First-principles data

[SevenNet-0+D3(BJ) (machine-learned potential)] rhombohedral In₄HgAs₄S (space group R3m, no. 160): E_form = -0.19 eV/atom
[LDA] TaV2Ge6 (space group C222) (remark: doubtful: it includes the strain energy of another functional's geometry): E_form = -0.27 eV/atom
[GGA-PBEsol] tetragonal ZnCuRu₂ (space group P4mm, no. 99): E_form = 0.01 eV/atom
[MACE-MPA-0 (machine-learned potential)] rhombohedral Zn₄HgS₂Te₃ (space group R3m, no. 160): E_form = -0.46 eV/atom
[MS1] tetragonal Na₂KBN₂ (space group I4/mmm, no. 139): E_form = -0.55 eV/atom
[MACE-MPA-0+D3(BJ) (machine-learned potential)] monoclinic HSbS₂ (space group C2/m, no. 12): E_form = -0.30 eV/atom
[r²SCAN] tetragonal GaCo₂Mg₃ (space group P4/mmm, no. 123) (remark: doubtful: it relaxed to a cell whose proportions differ from the given one's by over 8%): E_form = 0.13 eV/atom
[rVV10] monoclinic WSnS₄ (space group Cm, no. 8): E_form = -0.42 eV/atom
[PET-MAD-S 1.6 (machine-learned potential)] tetragonal SrLiSb (space group P4/nmm, no. 129): E_form = -1.14 eV/atom
[r²SCAN] TaGeSi (space group I4mm): E_form = -0.24 eV/atom
[GGA-PBEsol] trigonal Ti₂C (space group P3̄m1, no. 164): E_form = -0.67 eV/atom
[LAK] tetragonal Al₂In₂SbAs₃ (space group P4̄m2, no. 115): E_form = -0.42 eV/atom
[r²SCAN] tetragonal SnSrC (space group P4/nmm, no. 129): E_form = 0.25 eV/atom
[OFR2] Ta3Sb (space group Pm-3n): E_form = -0.12 eV/atom
[HSE] monoclinic BeCd₂MgSSe₃ (space group Pm, no. 6): E_form = -0.88 eV/atom
[GGA-PBEsol] hexagonal In₂O₃ (space group P6₃/mmc, no. 194): E_form = -1.59 eV/atom; vs experiment: In2O3 (Ia-3): formation enthalpy = -930.9 kJ/mol, or -1.93 eV/atom (298 K)
[OFR2] rhombohedral PbGe₄ (space group R3m, no. 160) (remark: doubtful: it includes the strain energy of another functional's geometry): E_form = 0.16 eV/atom
[LAK] orthorhombic Al₃Ru₄Si (space group Pmmm, no. 47): E_form = -0.76 eV/atom
[MS-PBEl] ZnGaAlO4 (space group I-4) (remark: doubtful: it includes the strain energy of another functional's geometry): E_form = -2.04 eV/atom
[WC] tetragonal Ca₂KRbSb₂ (space group P4mm, no. 99) (remark: doubtful: it includes the strain energy of another functional's geometry): E_form = -0.81 eV/atom
[GGA-PBEsol] Ge2TeS2 (space group Cc): E_form = -0.12 eV/atom
[r²SCAN] monoclinic ZrHf₃GeSi (space group C2, no. 5): E_form = -0.77 eV/atom
[LDA] trigonal PtSn₂S₄Se₂ (space group P3m1, no. 156): E_form = -0.47 eV/atom
[GGA-PBEsol] Li2CaCl2Br2 (space group Cmmm): E_form = -1.97 eV/atom
[PET-OMat-S (machine-learned potential)] monoclinic GaCuSeTe (space group Cc, no. 9): E_form = -0.37 eV/atom
[SevenNet-l3i5 (machine-learned potential)] Zr3CN (space group R-3): E_form = -1.07 eV/atom
[r²SCAN] triclinic SnZn₂SiAs₂P₂ (space group P1, no. 1): E_form = -0.30 eV/atom
[GGA-PBEsol] orthorhombic PtTa₅ (space group Cmmm, no. 65): E_form = -0.24 eV/atom
[rVV10] Sb4SSeTe4 (space group Cm): E_form = -0.16 eV/atom
[GGA-PBEsol] tetragonal ZnMgGeSe₄ (space group I4̄, no. 82): E_form = -0.62 eV/atom
[PET-OMat-S+D3(BJ) (machine-learned potential)] triclinic Cd₂Mg₂Se₂TeS (space group P1, no. 1): E_form = -0.85 eV/atom
[PET-MAD-S 1.6 (machine-learned potential)] hexagonal Zn₂Zr₆P (space group P6̄2m, no. 189): E_form = -0.53 eV/atom